DFT results

Compound, Space group, System, Functional, Remark, Result
SrSnTeO6, "P312, trigonal", "Nb on the Sn site (Nb_Sn), substitution level 1/6", r2SCAN meta-GGA, -, total spin magnetic moment of the cell 1 Bohr magnetons; maximum site-projected spin moment 0.399 Bohr magnetons
SrCaSb, "I4/mmm, tetragonal", "Si on the Sb site (Si_Sb), substitution level 1/10", WC, -, total spin magnetic moment of the cell 1 Bohr magnetons; maximum site-projected spin moment 0.070 Bohr magnetons
monoclinic ZrO2, "P2_1/c, monoclinic", "Ag on the Zr site (Ag_Zr), substitution level 1/8", TM, -, total spin magnetic moment of the cell 0.999 Bohr magnetons; maximum site-projected spin moment 0.294 Bohr magnetons
Sr2SnO4, "P4_2/ncm, tetragonal", "Na on the Sn site (Na_Sn), substitution level 1/4", optB88-vdW, -, total spin magnetic moment of the cell 3 Bohr magnetons; maximum site-projected spin moment 0.658 Bohr magnetons
Li5NbO5, "C2/c, monoclinic", "neutral Li antisite on the Nb site (Li_Nb), 44 atoms/cell", GGA-PBEsol, -, total spin magnetic moment of the cell 4 Bohr magnetons; maximum site-projected spin moment 0.829 Bohr magnetons
Ba3MoO6, "R-3, rhombohedral", "Nb on the Mo site (Nb_Mo) (site 2 of 2), substitution level 1/4", vdW-DF-cx, -, total spin magnetic moment of the cell 1 Bohr magnetons; maximum site-projected spin moment 0.089 Bohr magnetons
NaCN4H3O, "Pmma, orthorhombic", "P on the C site (P_C), substitution level 1/4", r2SCAN+D3(BJ), -, total spin magnetic moment of the cell 1 Bohr magnetons; maximum site-projected spin moment 0.210 Bohr magnetons
Sc4InGaN6, Pmm2, "neutral Sc vacancy (site 4 of 4), 24-atom cell", MS1, "doubtful: the moment doesn't fit the electron count, so bands are partly filled on this k-mesh", total spin magnetic moment of the cell 2.751 Bohr magnetons; maximum site-projected spin moment 0.426 Bohr magnetons
modified spinel Zn2SiO4, -, "Cu on the Si site (Cu_Si), substitution level 1/4", GGA-PBEsol, "doubtful: the moment doesn't fit the electron count, so bands are partly filled on this k-mesh", total spin magnetic moment of the cell 2.8 Bohr magnetons; maximum site-projected spin moment 0.826 Bohr magnetons
trirutile Ta2VO6, -, "Co on the Ta site (Co_Ta), substitution level 1/8", r2SCAN+rVV10, not the ground state, total spin magnetic moment of the cell 12 Bohr magnetons; maximum site-projected spin moment 2.612 Bohr magnetons
Mn2Cr3AlS8, "R-3m, rhombohedral", "neutral S vacancy (V_S) (next to 1 Al, 2 Cr and 1 Mn), 28 atoms/cell", r2SCAN meta-GGA, -, total spin magnetic moment of the cell 2 Bohr magnetons; maximum site-projected spin moment 4.651 Bohr magnetons
CoPt5, "P-62m, hexagonal", "Au on the Pt site (Au_Pt) (next to 2 Co and 10 Pt), substitution level 1/30", optPBE-vdW, doubtful, total spin magnetic moment of the cell 23.42 Bohr magnetons
B3Si, Imma, "Ni substituting for Si (site 1 of 2), 1 in 8", r2SCAN meta-GGA, -, total spin magnetic moment of the cell 2 Bohr magnetons; maximum site-projected spin moment 0.846 Bohr magnetons
GaAl3P4, Amm2, "neutral P vacancy (next to 4 Al), 32-atom cell", TPSS, -, total spin magnetic moment of the cell 1 Bohr magnetons; maximum site-projected spin moment 0.072 Bohr magnetons
HfNb3O6, R-3, "Ta substituting for Hf, 1 in 4", DFT-LDA, doubtful, total spin magnetic moment of the cell 0.044 Bohr magnetons; maximum site-projected spin moment 0.004 Bohr magnetons
rutile (TiO2), -, "Ge on the O site (Ge_O), substitution level 1/32", GGA-PBEsol, doubtful: two programs disagree under PBEsol, total spin magnetic moment of the cell 3.963 Bohr magnetons; maximum site-projected spin moment 0.287 Bohr magnetons